Compound, Space group, Case, Functional, Remark, Result
carbon, "Fd-3m, cubic", "under uniaxial strain perpendicular to (111), in-plane lattice parameters fixed", r²SCAN, -, deformation energy ΔE at 13.5% strain in tension 271.4 meV/atom; deformation energy ΔE at 14.2% strain in tension 293.7 meV/atom; deformation energy ΔE at 15% strain in tension 315.0 meV/atom
ZrB2, P6/mmm, "AlB2-type structure, in shear on (10-10) along [0001], other stresses relaxed", r²SCAN, "past the peak, where the crystal may have given way", elastic strain energy per atom at a shear strain of 27.6% 527.6 meV/atom
germanium, "Fd-3m, cubic", (111) equi-biaxial tensile straining with free Poisson relaxation perpendicular to the plane, r²SCAN, -, energy relative to the unstrained crystal at 0.8% in-plane biaxial strain 1.7 meV/atom; energy relative to the unstrained crystal at 2% in-plane biaxial strain 9.8 meV/atom; energy relative to the unstrained crystal at 4% in-plane biaxial strain 36.6 meV/atom; energy relative to the unstrained crystal at 6% in-plane biaxial strain 77.1 meV/atom; energy relative to the unstrained crystal at 8% in-plane biaxial strain 128.7 meV/atom; energy relative to the unstrained crystal at 10% in-plane biaxial strain 189.8 meV/atom
MoSi2, I4/mmm, "C11b structure, in shear on (001) along [100], other stresses relaxed", r²SCAN, -, elastic strain energy per atom at a shear strain of 21% 359.2 meV/atom; elastic strain energy per atom at a shear strain of 23.2% 425.9 meV/atom; elastic strain energy per atom at a shear strain of 23.9% 449.8 meV/atom; elastic strain energy per atom at a shear strain of 24.5% 468.2 meV/atom; elastic strain energy per atom at a shear strain of 25.4% 495.9 meV/atom; elastic strain energy per atom at a shear strain of 26.2% 522.0 meV/atom
Ru, P63/mmc, "in tension along [0001], other stresses relaxed", r²SCAN, -, deformation energy ΔE at 1% strain in tension 2.4 meV/atom; deformation energy ΔE at 2.5% strain in tension 14.6 meV/atom; deformation energy ΔE at 5% strain in tension 55.9 meV/atom
Ta, Im-3m, "in biaxial tension in (110), equal strains in the plane, free along its normal", r²SCAN, -, energy relative to the unstrained crystal at 0.8% in-plane biaxial strain 1.9 meV/atom; energy relative to the unstrained crystal at 2% in-plane biaxial strain 11.9 meV/atom; energy relative to the unstrained crystal at 4% in-plane biaxial strain 43.0 meV/atom; energy relative to the unstrained crystal at 6% in-plane biaxial strain 83.9 meV/atom
gallium(III) arsenide, "F-43m, cubic", "tensile axis ∥ [210], all other σ_ij = 0", r²SCAN, -, deformation energy ΔE at 1% strain in tension 0.8 meV/atom; deformation energy ΔE at 2.5% strain in tension 4.8 meV/atom; deformation energy ΔE at 5% strain in tension 18.2 meV/atom; deformation energy ΔE at 7.5% strain in tension 39.6 meV/atom; deformation energy ΔE at 10% strain in tension 68.0 meV/atom; deformation energy ΔE at 12.5% strain in tension 102.3 meV/atom
cobalt disilicide, "Fm-3m, cubic", "C1 (fluorite) structure, balanced biaxial tensile strain in (110), out-of-plane lattice spacing relaxed", r²SCAN, -, energy relative to the unstrained crystal at 0.8% in-plane biaxial strain 1.5 meV/atom; energy relative to the unstrained crystal at 2% in-plane biaxial strain 9.2 meV/atom; energy relative to the unstrained crystal at 4% in-plane biaxial strain 32.8 meV/atom
silicon, "Fd-3m, cubic", "shear plane (110), shear direction [001], remaining stresses zero", r²SCAN, -, elastic strain energy per atom at a shear strain of 21% 225.6 meV/atom; elastic strain energy per atom at a shear strain of 24.5% 303.4 meV/atom; elastic strain energy per atom at a shear strain of 28% 387.8 meV/atom; elastic strain energy per atom at a shear strain of 31.5% 474.5 meV/atom; elastic strain energy per atom at a shear strain of 33.2% 517.8 meV/atom; elastic strain energy per atom at a shear strain of 35% 554.2 meV/atom
niobium mononitride, "Fm-3m, cubic", "tensile axis ∥ [111], all other σ_ij = 0", r²SCAN, "in r2SCAN the structure is unstable, or nearly so, even before it's strained", deformation energy ΔE at 15% strain in tension 124.9 meV/atom; deformation energy ΔE at 17.5% strain in tension 167.9 meV/atom; deformation energy ΔE at 20% strain in tension 221.6 meV/atom; deformation energy ΔE at 22.5% strain in tension 286.5 meV/atom; deformation energy ΔE at 25% strain in tension 363.0 meV/atom; deformation energy ΔE at 27.5% strain in tension 450.6 meV/atom
aluminum nitride, "P63mc, hexagonal", "ordered alloy formed by replacing 1 out of every 8 Al atoms with Sn, hexagonal wurtzite, P3m1-symmetric Al7SnN8 cell with no net charge, stretched along [0001], free of lateral and shear stress", r²SCAN, "run without spin, though a magnetic state lies lower at the highest stress", deformation energy ΔE at 11.9% strain in tension 136.9 meV/atom; deformation energy ΔE at 12.5% strain in tension 149.5 meV/atom
BTO, "P4mm, tetragonal", "tetragonal perovskite structure, in tension along [001], other stresses relaxed", r²SCAN, "in r2SCAN the structure is unstable, or nearly so, even before it's strained", deformation energy ΔE at 1% strain in tension 0.3 meV/atom; deformation energy ΔE at 2.5% strain in tension 1.9 meV/atom; deformation energy ΔE at 5% strain in tension 6.3 meV/atom; deformation energy ΔE at 7.5% strain in tension 12.4 meV/atom; deformation energy ΔE at 8.1% strain in tension 14.0 meV/atom; deformation energy ΔE at 8.8% strain in tension 15.8 meV/atom
gallium(III) oxide, "C2/m, monoclinic", "β-Ga2O3 type, a > c > b, monoclinic angle 104°, [10-1] tension, other stress components relaxed", r²SCAN, past the first instability in r2SCAN, deformation energy ΔE at 10% strain in tension 57.2 meV/atom; deformation energy ΔE at 10.6% strain in tension 63.3 meV/atom; deformation energy ΔE at 11.2% strain in tension 68.9 meV/atom; deformation energy ΔE at 12.5% strain in tension 78.6 meV/atom
aluminum oxide, "R-3c, rhombohedral", "corundum prototype, shear system (0001)[-1100], all other strains free to relax", r²SCAN, past the first instability in r2SCAN, elastic strain energy per atom at a shear strain of 21% 157.1 meV/atom; elastic strain energy per atom at a shear strain of 22.8% 179.1 meV/atom; elastic strain energy per atom at a shear strain of 24.5% 200.6 meV/atom
silicon nitride, "P63/m, hexagonal", "β-Si3N4 prototype, uniaxial strain ε_zz with z ⊥ (11-20), ε_xx = ε_yy = ε_xy = 0", r²SCAN, -, deformation energy ΔE at 1.2% strain in tension 2.0 meV/atom; deformation energy ΔE at 3% strain in tension 12.5 meV/atom; deformation energy ΔE at 6% strain in tension 49.1 meV/atom; deformation energy ΔE at 9% strain in tension 107.5 meV/atom; deformation energy ΔE at 12% strain in tension 185.1 meV/atom; deformation energy ΔE at 15% strain in tension 278.7 meV/atom
silicon carbide, "P63mc, hexagonal", "4H, under hydrostatic tensile stress", r²SCAN, -, stored elastic energy at 0.8% mean normal strain 4.0 meV/atom; stored elastic energy at 2% mean normal strain 24.7 meV/atom; stored elastic energy at 4% mean normal strain 93.7 meV/atom; stored elastic energy at 6% mean normal strain 199.5 meV/atom; stored elastic energy at 8% mean normal strain 335.4 meV/atom; stored elastic energy at 10% mean normal strain 495.7 meV/atom
gallium(III) nitride, "P63mc, hexagonal", "ordered alloy formed by replacing 1 out of every 2 Ga atoms with In, wurtzite phase, neutral P3m1 GaInN2 cell with complete (0001) layers of In, sheared on the (10-10) plane in the [-12-10] direction, remaining stresses relaxed to zero", r²SCAN, -, elastic strain energy per atom at a shear strain of 21% 121.6 meV/atom; elastic strain energy per atom at a shear strain of 24.5% 157.8 meV/atom; elastic strain energy per atom at a shear strain of 28% 194.5 meV/atom; elastic strain energy per atom at a shear strain of 31.5% 229.3 meV/atom
STO, "Pm-3m, cubic", "cubic perovskite structure, in tension along [110], other stresses relaxed", r²SCAN, "in r2SCAN the structure is unstable, or nearly so, even before it's strained; run without spin, though a magnetic state lies lower at the highest stress", deformation energy ΔE at 30% strain in tension 680.1 meV/atom; deformation energy ΔE at 32.5% strain in tension 774.3 meV/atom; deformation energy ΔE at 35% strain in tension 871.1 meV/atom; deformation energy ΔE at 37.5% strain in tension 969.8 meV/atom; deformation energy ΔE at 40% strain in tension 1069.6 meV/atom; deformation energy ΔE at 42.5% strain in tension 1169.5 meV/atom
tantalum mononitride, "P-6m2, hexagonal", "WC-type phase, compressed in the [0001] direction under uniaxial stress conditions", r²SCAN, -, elastic strain energy per atom under a compressive strain of 12% 501.4 meV/atom; elastic strain energy per atom under a compressive strain of 14% 712.0 meV/atom; elastic strain energy per atom under a compressive strain of 16% 970.3 meV/atom; elastic strain energy per atom under a compressive strain of 18% 1281.7 meV/atom; elastic strain energy per atom under a compressive strain of 20% 1651.4 meV/atom
titanium disilicide, "Fddd, orthorhombic", "structure type C54, axis convention c > a > b, tensile axis [011], other σ_ij = 0", r²SCAN, -, deformation energy ΔE at 1% strain in tension 1.5 meV/atom; deformation energy ΔE at 2.5% strain in tension 9.0 meV/atom; deformation energy ΔE at 5% strain in tension 33.4 meV/atom; deformation energy ΔE at 7.5% strain in tension 69.9 meV/atom; deformation energy ΔE at 10% strain in tension 116.0 meV/atom
Mo, Im-3m, in hydrostatic tension, r²SCAN, -, stored elastic energy at 0.8% mean normal strain 7.4 meV/atom; stored elastic energy at 2% mean normal strain 44.6 meV/atom; stored elastic energy at 4% mean normal strain 168.1 meV/atom
nickel monoaluminide, "Pm-3m, cubic", (110) equi-biaxial tensile straining with free Poisson relaxation perpendicular to the plane, r²SCAN, -, energy relative to the unstrained crystal at 0.8% in-plane biaxial strain 1.6 meV/atom; energy relative to the unstrained crystal at 2% in-plane biaxial strain 9.8 meV/atom; energy relative to the unstrained crystal at 4% in-plane biaxial strain 36.8 meV/atom; energy relative to the unstrained crystal at 6% in-plane biaxial strain 77.4 meV/atom; energy relative to the unstrained crystal at 8% in-plane biaxial strain 128.1 meV/atom; energy relative to the unstrained crystal at 10% in-plane biaxial strain 185.6 meV/atom
tungsten, "Im-3m, cubic", (110) equi-biaxial tensile straining with free Poisson relaxation perpendicular to the plane, r²SCAN, past the first instability in r2SCAN, energy relative to the unstrained crystal at 10% in-plane biaxial strain 391.3 meV/atom; energy relative to the unstrained crystal at 12% in-plane biaxial strain 510.4 meV/atom; energy relative to the unstrained crystal at 14% in-plane biaxial strain 622.3 meV/atom
gold, "Fm-3m, cubic", "tensile axis ∥ [110], all other σ_ij = 0", r²SCAN, -, deformation energy ΔE at 1% strain in tension 0.3 meV/atom; deformation energy ΔE at 2.5% strain in tension 1.4 meV/atom; deformation energy ΔE at 3.1% strain in tension 2.0 meV/atom; deformation energy ΔE at 3.8% strain in tension 2.6 meV/atom; deformation energy ΔE at 4.3% strain in tension 3.2 meV/atom; deformation energy ΔE at 5% strain in tension 3.9 meV/atom